Calculated properties

According to rev-vdW-DF2, the band of the Al-O stretch of O bonded to Al and two Zn (one mode per cell) at the reacting site after the step O-AlCl2* + H2O → O-AlCl(OH)* + HCl (earlier: AlCl3 monomer binds at O-H and loses Cl as HCl) on amorphous InGaZnO4 slab bearing 6.9 OH per square nanometer of surface (cell area 1.2 nm²) (remark: not checked against measurements; one small patch, and a learned potential made the glass; the product may have lower forms) has an IIR per cell (E ⊥ surface) of 170 km/mol.
At the PBE0-D3(BJ)/SMD//B3LYP-D4 with no outer waters level, the substitution step from [NbO(OH)3(H2O)2] + C2H4O2 to [NbO(C2H3O2)(OH)2(H2O)2] + H2O in water (ligand, in any protonation state: acetate) (remark: not checked against measurements, and ωB97M-V/SMD's mean absolute error on binding constants is 9.3 log units) shows a logarithm of the equilibrium constant (log_10 K) at 25 °C of 2.8.
According to rev-vdW-DF2, the reaction CH4* → CH3* + H* on Si-terminated MnP-type RhSi(011) (axes b < a < c) precovered with 8.8 CH3 per nm² (surface cell area 1.58 nm²) (remark: the layer has a lower arrangement that the search missed; the barrier may be too high, as the path starts above the reactants' lowest state; counts from the reactant's rearranged layer; the top may be too high, as its layer is in a higher form than the reactant's; the search may have missed a lower arrangement of the layer; the barrier may be too low, as DFT didn't follow the whole path) has a breaking C-H bond distance at the TS of 1.65 Å, a ν_imag of the transition state (magnitude, slab frozen) of 486 1/cm, a Bader charge on the adsorbate in the transition state (net) of -0.13 e and a zero-point energy correction to the forward activation energy of -0.10 eV.
At the r²SCAN molecular dynamics level, one impact of a neutral 5 eV F atom on monolayer of MoS2 (incident along the normal, aimed at a point 0.1 Å from the highest Mo atom, on a line that passes 1.77 Å from S at the top and 1.80 Å from S at the top, slab at 0 K, depths below the host's highest atom, negative above it) (remark: one trajectory, not a mean) shows an increase in potential energy at t = 1.2 fs of -0.47 eV, an increase in potential energy at t = 9.6 fs of -0.57 eV, an increase in potential energy at t = 18.1 fs of -0.34 eV, an increase in potential energy at t = 27.3 fs of 1.53 eV, an increase in potential energy at t = 48.3 fs of 2.53 eV and an increase in potential energy at t = 81 fs of 2.76 eV.
At the RPBE//rev-vdW-DF2 level, Hf(HBr)(NH)Br3(ads) → Hf(NH)Br3(ads) + HBr(ads) on mixed-terminated (Hf/N) HfN(100) (remark: freeing the products takes more than this barrier; only an estimate, as no saddle converged; a reactant or product has no intact minimum) shows an activation energy from the adsorbed reactant of 0.09 eV.
At the rev-vdW-DF2 level, the surface reaction Ta(CH3)3Cl2(a) → Ta(CH2)(CH3)2Cl2(a) + H(a) on the Al termination of Al3Ta(110) in the presence of 17.2 preadsorbed Al atoms per nm² (surface cell area 1.4 nm²) (remark: this method missed its lab check on clean surfaces' barriers; the barrier may be too high, as the path starts above the reactants' lowest state; a lower path, on which other bonds change too, may exist; it binds differently on the clean surface) shows a ΔEa,app (covered − clean), with gas-phase reference states of 0.86 eV.
According to HSE06 on r²SCAN geometries, an In atom (bonded to 6 O; 2.61 Å from the defect) at interstitial H (charge -1; as a hydroxyl; nearest metals In at 2.5 Å, In at 2.5 Å, Zn at 2.5 Å, In at 2.6 Å and In at 2.7 Å) in amorphous phase of In-Ga-Zn-O with 5:1:3 cation stoichiometry (remark: such values missed their lab check, which had only other elements; a learned potential made the glass; it may ionize in a larger cell; metals trap two of the electrons, and in HSE06 such forms are almost never as stable as charge +1; includes a lasting rearrangement of the glass) has a ¹¹⁵In NQCC (C_Q) of 115 MHz.
According to LAK on r²SCAN geometries, an H atom (neighbours Ga at 1.56 Å (which has 3 O); nearest O at 2.81 and 2.85 Å) at an O vacancy holding one H (charge 0; as H on metal; the missing O was bonded to 2 In and 1 Ga; nearest metals In at 2.1 Å, Ga at 2.2 Å, In at 2.4 Å, Zn at 3.8 Å and In at 3.9 Å) in amorphous phase of In-Ga-Zn-O with 10:1:1 cation stoichiometry (remark: not checked against measurements; a learned potential made the glass; it may ionize in a larger cell; this form is never the stable one in HSE06) has a one-third of the trace of the ¹H hyperfine tensor of 59.5 MHz, a ¹H hyperfine interaction along the principal axis of weakest coupling of 55.9 MHz, an intermediate-magnitude principal value of the ¹H hyperfine tensor of 57.2 MHz and a largest-magnitude principal value of the ¹H hyperfine tensor of 65.3 MHz.